Simulation summary

Task: estimate the PBEsol result for Sn2Pb2CGe3 (Pmm2).
Answer: heat of formation 0.53 eV per atom

Q: What does TPSS give for ordered Zr0.5Ti0.5N (P-6) (remark: doubtful: it includes the strain energy of another functional's geometry)?
A: The heat of formation is -1.42 eV per atom.